{"formula": "tetragonal Ba₂Au₇Zn", "sg": "P4̄m2", "xc": "r2SCAN", "(ρλ)_max (worst transport axis) [×10⁻¹⁶ Ω m²]": 32.7}